Calculated properties

Q: What does HSE12 give for a two-dimensional (2D) nanosheet of PbClI [P3m1, trigonal] (2L)?
A: The calculated smallest direct gap is 3.968 eV.

Q: What does PBEsol give for Bi3Sc8AsTe4 [R-3m, rhombohedral]?
A: The density of states within about 0.4 eV of the Fermi level is 0.512 states/eV per atom.

Q: What does HSE06 give for AlGaBAs3(100) [Imm2, orthorhombic] (7.5 Å thick film)?
A: The calculated smallest direct gap is 1.420 eV.

Task: estimate the PBEsol+DMFT result for Sn2Rh3CoSc2 [Fmmm, orthorhombic].
Answer: largest lasting moment of a d shell in the paramagnet 0.369 μB and largest instantaneous moment of a d shell 1.448 μB